Formula  Symmetry  System  Method  Remark  Result  experiment
triclinic Ba2SiGeTe6  P-1, no. 2  P-1 order with 0% unlike pairs  SevenNet-l3i5 (machine-learned potential)  -  relative energy E_rel (reference: P1 ordering) -2.341 meV per atom  -
rhombohedral graphite (carbon)  -  +1.5% uniaxial strain along [11-20]  DFT (LDA)  -  theoretical band-gap energy 0.0 eV  unstrained C (phase not stated): band gap = 5.48 eV (extrapolated to 0 K)
AuInGa4Se8  P-42m  -  DFT (PBEsol)  doubtful: the gap is so narrow that the bands may be crossed or inverted  theoretical Eg (direct) 0.295 eV  -
monoclinic Co2Ni3Pt3Al4 intermetallic  Pm, no. 6  at 15 GPa  DFT (PBEsol)  -  volume 12 A^3/atom  -
rhombohedral mercury cadmium telluride Hg2Cd3Te5  R3m, no. 160  -  PET-MAD-S 1.6 (machine-learned potential)  without LO-TO splitting  ω_max(Γ) 155 1/cm  -
La2Cu3Sn6  I4mm  -  DFT (r2SCAN)  -  density of electronic states g(E) within roughly 0.4 eV on either side of the Fermi level 0.370 states/eV per atom  -
monoclinic C7H4Br2O  P2_1/m, no. 11  +3% biaxial strain in the (010) plane  rVV10  -  theoretical Eg (direct) 2.104 eV  -
CuZn2GaTe4  I-42m  -  hybrid DFT (HSE06)  -  theoretical band-gap energy 1.7 eV  -
tetragonal Al3B2Sb5  I-4m2, no. 119  -1.5% biaxial strain in the (001) plane  DFT (r2SCAN)  -  volume 24 A^3/atom  -
orthorhombic tantalum cobalt sulfide TaCoS5  Cmcm, no. 63  -  optB88-vdW  -  theoretical band-gap energy 0.0 eV  -
monoclinic C4H9Cl2F3O3PSSb  P2_1/c, no. 14  -  HISS+SOC  -  theoretical band-gap energy 5.6 eV  -
Ag2BrI  -  2D form  DFT (r2SCAN)  doubtful  electron affinity χ 4.2 eV  -
rhombohedral barium bismuth aluminum oxide BaBi2Al2O7  R32, no. 155  -3% uniaxial strain along [0001]  M06-2X  -  theoretical band-gap energy 7.3 eV  -
orthorhombic scandium gold tin sulfide ScAuSnS4  Imma, no. 74  -  DFT (PBEsol)  -  heat of formation -0.9 eV per atom  -
tetragonal strontium magnesium phosphide SrMg2P2  I4/mmm, no. 139  -  MACE-MPA-0 (machine-learned potential)  -  c11 112.7 GPa; c12 8.60 GPa; c13 21.79 GPa; c33 74.21 GPa; c44 -4.92 GPa  -
rhombohedral Cs5LiSbAs  R3m, no. 160  -  DFT (PBEsol)  -  directionally averaged hole effective mass (harmonic mean) 0.931 m₀  -